DFT results

* La2Rh2Au (P4/mbm), neutral La_i center, pure-element reservoirs, 30-atom supercell: DFT (r2SCAN) defect formation energy 1.93 eV
* MgPb7Se4S4 (Cm): DFT (r2SCAN) D_calc 7.352 g/cm³, mean distance to the closest neighbouring atom 2.864 Å, unit-cell edge length a 27.83 Å, lattice constant b 4.224 Å, lattice parameter c 7.401 Å, β (conventional cell) 94.97 deg